1. ZrPd12Cu6 (space group R-3): DFT (r2SCAN) plasma frequency ωp 3.31 eV, √⟨v_F²⟩ 3.94 ×10⁵ m/s, figure of merit ρ0λ 20.8 ×10⁻¹⁶ Ω m², minimum plasma frequency 2.74 eV, max. plasma freq. 4.23 eV, product of resistivity and electron mean free path along the most favourable axis 13.3 ×10⁻¹⁶ Ω m²
2. Ga6RuSr2 (space group P-3m1, No. 164): DFT (r2SCAN) CIE 1976 lightness 83, color coordinate a* 2, b* value 4, C* value in CIELAB color space 4
3. ZnPdYSi2 (space group I-4m2, No. 119): DFT (r2SCAN) number of electrons in occupied 4d states per Y atom 2.3, band center ε_4d − EF of occupied Y states -2.93 eV, number of electrons in occupied 4d states per Pd atom 9.3, band center ε_4d − EF of occupied Pd states -4.15 eV, number of electrons in occupied 3d states per Zn atom 9.9, band center ε_3d − EF of occupied Zn states -8.11 eV
4. CaPdO3 (space group R-3): DFT (r2SCAN) mean atoms-in-molecules (AIM) charge on Ca 1.58 e, mean atoms-in-molecules (AIM) charge on Pd 1.49 e, mean atoms-in-molecules (AIM) charge on O -1.02 e
5. MgInGa (space group F-43m): DFT (r2SCAN) R(450 nm) 73 %, R(550 nm) 67 %, R(633 nm) 56 %, R(650 nm) 55 %
6. SnPbLi2Cl6 (space group R3, No. 146): r2SCAN+rVV10 effective mass of electrons 1.30 mₑ
7. Sc6GeP2S3 (space group C2/m, No. 12): DFT (r2SCAN) nearest-neighbour bond length d(Sc–P) 2.60 Å, nearest-neighbour bond length d(Sc–Ge) 2.65 Å, nearest-neighbour bond length d(Sc–S) 2.65 Å
8. Mn2CoTe4 (space group C2/m, No. 12): DFT (r2SCAN) on-site magnetic moment m_Co 1.49 μB, on-site magnetic moment m_Mn 4.05 μB
9. CuIBr5 (space group P-1, No. 2): r2SCAN+rVV10 nearest-neighbour bond length d(Cu–Br) 2.39 Å, nearest-neighbour bond length d(I–Br) 2.62 Å
10. PdBaNaF6 (space group C2, No. 5): r2SCAN shifted to the HSE06 gap direct absorption edge (α = 1 μm⁻¹) 2.94 eV, theoretical absorption onset energy minus bandgap 0.03 eV, direct absorption edge (α = 10 μm⁻¹) 6.00 eV, direct-transition absorption coefficient α(589 nm) 0.00 per μm, theoretical maximum power conversion efficiency of a 0.5 μm thick solar cell from direct absorption 2.1 %
11. Rb2HgBr3Cl (space group Immm): r2SCAN+rVV10 me*[010] 0.44 mₑ, electron effective mass along a 0.50 mₑ, electron effective mass along c 0.84 mₑ
12. Cd(NO3)(OH)·H2O (space group Pbca): r2SCAN+rVV10 electric field gradient Vzz at Cd -15.7 ×10²¹ V/m², asymmetry parameter of the electric field gradient at Cd 0.49, electric field gradient Vzz at N 0.47 ×10²¹ V/m², asymmetry parameter of the electric field gradient at N 0.28, N NQCC (absolute value) 0.231 MHz, highest nuclear quadrupole resonance frequency of nitrogen 0.190 MHz
13. Sc5Pd6Al (space group Immm): DFT (r2SCAN) imaginary part of the dielectric constant due to interband transitions at 0.5 eV 103, imaginary part of the dielectric constant due to interband transitions at 0.75 eV 35, imaginary part of the dielectric constant due to interband transitions at 1 eV 18, imaginary part of the dielectric constant due to interband transitions at 1.25 eV 9.9, imaginary part of the dielectric constant due to interband transitions at 1.5 eV 6.8, imaginary part of the dielectric constant due to interband transitions at 2 eV 5.5
14. Sn2EuP2 (space group R-3m, No. 166): r2SCAN+rVV10 R(450 nm) 48 %, R(550 nm) 43 %, R(633 nm) 43 %, R(650 nm) 43 %
15. Zr3ScY2N6 (space group C2/m, No. 12): DFT (r2SCAN) CIE 1976 lightness 76, color coordinate a* 24, b* value 70, C* value in CIELAB color space 75
16. Au6Cu5Si (space group Immm, No. 71): DFT (r2SCAN) mean atoms-in-molecules (AIM) charge on Cu 0.37 e, mean atoms-in-molecules (AIM) charge on Au -0.44 e, mean atoms-in-molecules (AIM) charge on Si 0.80 e